First-principles data

According to r2SCAN+rVV10, bis(cyclopentadienyl)cobalt adsorbed on a full inhibitor layer of (dimethylamino)trimethylsilane (bound by SiMe3(NMe2) + H* → SiC3H9* + C2H7N; 0.7 per nm²) on methylated amorphous SiO2 (a model of SiOCH), with 2.8 Si-CH3 and 1.4 OH per nm² (1.45 nm² cell) (remark: not checked against measurements; one patch of a glass that a learned potential made; the slab may have a lower form) has an energy of molecular adsorption, with negative values meaning bound of -0.59 eV.